Simulation summary

When TaVPd10 (C2/m) is calculated with BEEF-vdW, the DOS near EF (about ±0.4 eV) is 0.817 states/eV per atom, the spin polarization near the Fermi level is 25.82 %, the maximum local spin moment is 1.412 μB and the E_mix (ref. VPd₅ and TaPd₅, both Cmmm) is -5.275 meV/atom.
We ran GGA-PBEsol on Nb₁₀Ga₃Sn₃ (P1) and found that its DOS near EF (about ±0.4 eV) is 0.630 states/eV per atom.
We ran GGA-PBEsol on Mn₂Rh₃Ge (Cmmm) and found that its ΔHf is -0.3 eV per atom.
We ran r2SCAN meta-GGA on a germanium dopant on an aluminum site (Ge_{Al}) (4-fold site) in Ca₂Al₂O₅ (Fmmm) (substituted fraction x = 1/8) and found that its total spin magnetic moment of the cell is 1 μB and its maximum local spin moment is 0.184 μB.